According to r2SCAN with semicore states, a-In–Ga–Zn–O with cation ratio In:Ga:Zn = 1:3:6 (defectless) (remark: such values missed their lab check, which had only other elements; a learned potential made the glass) has a mean absolute ¹¹⁵In quadrupolar coupling constant C_Q averaged over 8 quenched samples of 227 MHz, a mean absolute ¹¹⁵In quadrupolar coupling constant C_Q (minimum of 8 quenched samples) of 191 MHz, a largest site-averaged ¹¹⁵In C_Q magnitude among 8 quenched models of 286 MHz and a 1σ configurational spread of the mean ¹¹⁵In quadrupole coupling magnitude C_Q among 8 quenched configurations of 34 MHz.

At the HSE06-D3(BJ)//r2SCAN+rVV10 level, the reaction Ti(OiPr)4 → Ti(OiPr)3* + OiPr* (dissociative adsorption) on adsorbate-free (10-10) surface of wurtzite-type ZnO (1.34 nm² surface cell) (remark: r2SCAN+rVV10 missed its lab check on barriers; a lower path may exist; crowded by its periodic images) shows an activation barrier relative to the adsorbed state of 0.96 eV, a transition-state energy relative to the separated reactants of -2.82 eV and an activation energy of the reverse reaction of 0.12 eV.

According to r2SCAN ΔSCF on HSE06 geometries, a Si atom (bonded to 3 Si at 2.34 to 2.35 Å and 1 Ge at 2.38 Å; 4.6 Å from the defect's centre; 7.7 Å into the Si0.5Ge0.5 from the other interface) at interstitial H (charge -1; 7.9 Å into the Si0.5Ge0.5 from the interface) in a stack of fully strained Si0.5Ge0.5 on Si(001) (remark: atoms' shifts narrowly missed their lab check; one small model of the interface; the frozen core made Si's shifts 12% too large in test molecules) has a XPS binding-energy shift of Si 2p from the same atom's defect-free value of -0.20 eV.

At the PBEsol on HSE06 geometries level, a nearest-neighbor C_i–C_Si pair in 4H-silicon carbide (4H polytype, charge +1, spin 1/2, on the quasi-cubic site of Si, about Cs symmetry, nucleus: C with 3 C at 1.40 to 1.47 Å, part of the defect, 1.4 Å from the atom with the most spin) shows an isotropic ¹³C hyperfine coupling constant of -15.5 MHz, a b(¹³C) (where A∥ = a + 2b) of -1.42 MHz and a local spin population from Voronoi analysis of 0.001 electrons.

At the PBEsol ΔSCF on r2SCAN+rVV10 geometries level, a Ta atom (in C12H29N3Ta; bonded to 3 N, and to 2 O of the surface) of the adsorbed product of the step O-H* + Ta(NtBu)(NEt2)3 → O-Ta(NtBu)(NEt2)2* + HNEt2 on hydroxylated monoclinic ZrO2(-111) surface (4.5 bridging OH/nm²) (coverage 0.75 × 10¹⁴ cm⁻²) (remark: not checked against measurements; the product may have lower forms; less sure for a transition metal in a compound) shows a core-level Ta 4f7/2 binding-energy shift (relative to Ta bonded to 4 N in gaseous Ta(NtBu)(NEt2)3) of 0.42 eV.

According to ωB97M-V/C-PCM//B3LYP-D4, Si-O bond breaking by H3PO4(aq) in SiO2 modeled as a SiF3-OSi(OH)3 cluster (1 explicit waters beyond the reactants, c(etchant) = 1 mol/L, associative) (remark: this method missed its lab check) has a ΔG‡(25 °C, largest rise from reactants or any earlier minimum) of 47.3 kJ/mol and a log10 of the pseudo-first-order Eyring rate constant per bond in s⁻¹ at 25 °C and 1 mol/L etchant of 4.5.

At the r2SCAN on r2SCAN+rVV10 geometries level, a Ta atom (in C8H20N2OTa; bonded to 2 N and O, and to 2 O of the surface) of the adsorbed product of the step O-Ta(NtBu)(NEt2)2* + H2O → O-Ta(NtBu)(NEt2)(OH)* + HNEt2 (earlier: Ta(NtBu)(NEt2)3 binds at O-H and loses NEt2 as HNEt2) on hydroxylated hexagonal La2O3(0001), with 10.0 OH per nm² (coverage 0.83 per nm²) (remark: one of several forms of this termination; the surface is metastable, as it has a lower form; the product may have lower forms) shows a Q_Bader of Ta (ground state) of 2.61 e.

At the r2SCAN+rVV10 on rev-vdW-DF2 geometries level, an ordered monolayer of the phosphonic acid C4H11O3P (R-PO(OH)2 → RPO3H* + ½ H2, R = butyl) on bare Re(0001) (5.08 molecules per nm², 1 per cell) (remark: this kind of calculation missed its lab check; such changes were mostly too negative) shows a ΔWF upon coating of -2.79 eV.

At the HSE06 on r2SCAN geometries level, a Zn atom (bonded to 4 O at 1.93 to 1.97 Å) in a-In–Ga–Zn–O with cation ratio In:Ga:Zn = 2:1:3 (defect-free quenched configuration #5) (remark: such values missed their lab check; a learned potential made the glass; the sign means little, as η is near 1) shows an electric quadrupole interaction constant C_Q(⁶⁷Zn) of 12.8 MHz.

At the LAK on r2SCAN geometries level, an In atom (bonded to 3 O and 1 H; to 4 O without the defect; 1.82 Å from the defect) at an O vacancy holding one H (charge +1; as H on metal; the missing O was bonded to 2 In and 1 Ga; nearest metals Ga at 1.9 Å, In at 1.9 Å, In at 2.5 Å, Ga at 2.9 Å and Zn at 3.0 Å) in a-In–Ga–Zn–O with cation ratio In:Ga:Zn = 2:3:1 (remark: such values missed their lab check, which had only other elements; a learned potential made the glass; the sign means little, as η is near 1) shows a ¹¹⁵In C_Q of -295 MHz.

According to r2SCAN+rVV10, ClF3 on an isolated monolayer of WS2 (molecularly adsorbed at 0.72 per nm²) has a shortest adsorbate-surface Cl(ads)···S(surf) contact (non-bonded) of 2.83 angstrom and a largest change in Cl-F bond length on adsorption of 0.029 angstrom.

According to LAK on r2SCAN geometries, a Zn atom (neighbours O at 1.94, 1.95 and 1.99 Å; H at 1.63 Å; nearest metal Zn at 3.00 Å; 1.64 Å from the defect) at an O vacancy holding two H (charge 0; as two H on metals; the missing O was bonded to 4 Zn; nearest metals Zn at 1.9 Å, Zn at 1.9 Å, Zn at 2.3 Å, Zn at 2.4 Å and Zn at 3.1 Å) in amorphous indium-zinc oxide (1:5 In:Zn) (remark: such values missed their lab check; a learned potential made the glass) has an electric quadrupole interaction constant C_Q(⁶⁷Zn) of 16.4 MHz and an asymmetry ηQ of the quadrupole coupling tensor of 0.15.

At the HSE06 on r2SCAN geometries level, an O atom (bonded to 3 In and 1 Ga; 2.69 Å from the defect) at an O vacancy holding one H (charge -1; as H on metal; the missing O was bonded to 2 In and 2 Ga; nearest metals In at 1.9 Å, Ga at 2.1 Å, In at 2.2 Å, Ga at 2.3 Å and Ga at 3.4 Å) in amorphous indium-gallium oxide (2:1 In:Ga) (remark: such values missed their lab check; a learned potential made the glass; it may ionize in a larger cell; metals trap two of the electrons, and in HSE06 such forms are almost never as stable as charge +1; includes a lasting rearrangement of the glass) shows a ¹⁷O quadrupole coupling constant (C_Q) of 1.60 MHz.

According to r2SCAN on r2SCAN+rVV10 geometries, an F atom (bonded to C, and to Ru of the surface) of intact adsorbed CH3F on Ru(0001), with a quarter layer of O in hcp hollows (2×2) (coverage 0.99 per nm²) has a Q_Bader of F (ground state) of -0.67 e, an atoms-in-molecules (AIM) charge on F with the core vacancy present and its charge counted of -0.01 e and a number of electrons gained by the adsorbate on core-hole formation from Bader analysis, which overestimates the charge transfer of 0.34.

At the LAK with a full core hole on r2SCAN geometries level, an O atom (neighbours Ga at 1.86 Å (which has 4 O), Ga at 1.96 Å (3 O), In at 2.14 Å (6 O); 2.28 Å from the defect) at an O vacancy (charge 0; the missing O was bonded to 3 Ga; nearest metals Ga at 1.2 Å, Ga at 1.7 Å, Ga at 3.0 Å, Zn at 3.1 Å and Ga at 3.5 Å) in a-In–Ga–Zn–O with cation ratio In:Ga:Zn = 1:4:1 (broadening width 1 eV, energies corrected to reproduce the experimental peak in ZnO) (remark: such values missed their lab check; a learned potential made the glass) shows a photon energy at which the O K-edge absorption cross section first reaches 0.25 Mb of 532.33 eV, an E_centroid (O K-edge XAS, 528–548 eV) of 538.50 eV, a position of the 1st of 3 absorption peaks at the O K edge of 533.9 eV, a position of the 2nd of 3 oxygen K-edge absorption peaks of 538.5 eV and an E_peak (O K-edge absorption, peak 3 of 3) of 545.7 eV.

According to HSE06 on r2SCAN+rVV10 geometries, wurtzite Al0.67Sc0.33N co-doped with Ca (8.33% of cation sites) and Si (8.33% of cation sites) (unstressed, one Al24Sc16Si4Ca4N48 SQS, uniform polarity inversion across the flat-layer hexagonal state) (remark: not checked against measurements) has a ferroelectric switching barrier of 118.3 meV per formula unit.

According to r2SCAN+rVV10, the removal of one surface atom as GeH3(g) on H-terminated Ge(111) (one H per top Ge atom) with 3.2 H per nm² additionally adsorbed (1.25 nm² surface cell) (remark: not checked against measurements; a rebuilt layer, which a real surface needn't reach; an upper bound) has a ΔE_rem (minimum over sites found, any ligands supplied by the surface) of 2.81 eV.

At the rev-vdW-DF2 level, WCl5* on Si-terminated tetragonal WSi2(112) with Cl* preadsorbed at 6.4 nm⁻² (surface cell area 1.24 nm²) (remark: this method missed its lab check on clean surfaces; the surface itself rearranges; the layer has a lower arrangement that the search missed; may include a further rebuilding of the surface; it binds differently on the clean surface) shows a change in adsorption energy relative to the clean surface (positive = weaker binding) of 2.30 eV.

According to HSE06 on r2SCAN geometries, AlSb (F-43m) with Te on 3.12% of the Sb sites (5.4×10²⁰ cm⁻³) (periodic array of neutral dopants, at the undoped r2SCAN+rVV10 lattice, no spin-orbit coupling) (remark: not checked against measurements) has a position of the L conduction-band minimum relative to Ec before doping of 0.191 eV, a doping-induced shift of the L valley relative to the conduction band edge of 0.015 eV, a CBM-referenced Gamma-valley energy of the dopant-free host of 0.527 eV and a dopant-induced change in the offset of the zone-center conduction valley from the band edge of -0.014 eV.

At the r2SCAN on r2SCAN+rVV10 geometries level, a surface Mg atom (bonded to 5 O, and to N of the adsorbate; 0.2 Å above the adsorbate-free surface's top heavy atom; one of 3 alike) beside intact adsorbed Zr(NMe2)4 on bare MgO(100) (coverage 0.71 per nm²) shows a Q_Bader of Mg (ground state) of 1.68 e, an atoms-in-molecules (AIM) charge on Mg with the core vacancy present and its charge counted of 2.25 e and a range of initial-state Mg 2p3/2 core-level shifts among like atoms (max − min) of 0.09 eV.

At the harmonic transition-state theory on r2SCAN+rVV10//rev-vdW-DF2 level, *SiH3N(CH3)2 decomposition to *N(CH3)2 + *SiH3 over the Si-terminated (10-12) facet of NbSi2 already covered by 16.9 Nb adatoms per nm² (surface cell area 1.53 nm²) (remark: the same calculation in rev-vdW-DF2 missed its lab check on clean surfaces' barriers; the surface itself rearranges; counts from the reactant's rearranged layer; the layer is metastable; only an estimate, as no saddle converged; may be too fast, as any rise to the separated fragments isn't counted) shows a log10 of the reaction probability per incident gas molecule at 300 °C of 0.0.

At the PBE0-D3(BJ)/SMD//B3LYP-D4 with no outer waters level, the ligand substitution reaction [Ce(H2O)8]³⁺ + CH4N2O → [Ce(CH4N2O)(H2O)7]³⁺ + H2O in water (ligand, in any protonation state: urea) (remark: the same calculation in ωB97M-V/SMD missed its lab check; the method's mean absolute error on like measurements is 10.0 log units) shows a decadic logarithm of the complexation constant at 25 °C of 1.0.

According to HSE06, a Se_O center in bixbyite indium sesquioxide (Ia-3, no. 206) (q = +4, Se displaced from the lattice site on relaxation, similar to a vacancy–interstitial complex) has a Se self-force constant along the softest principal axis of 9.3 eV/Å², an intermediate principal on-site spring constant k_mid of selenium of 25.9 eV/Å² and a Se self-force constant along the stiffest principal axis of 31.9 eV/Å².

At the r2SCAN-D4/SMD//B3LYP-D4 level, Hf-O bond breaking by H3PO4(aq) in HfO2 modeled as a Hf(OH)2F-OHf(OH)3 cluster (3 extra explicit H2O, [etchant] = 1 M, incoming ligand coordinates to the metal first) (remark: this method missed its lab check; includes the metal's uptake of water; the metal may hold too few waters; forms with a further bridge, which can be much lower, were left out) shows a free energy of the product complex with respect to the isolated reactants at 25 °C of -124.6 kJ/mol.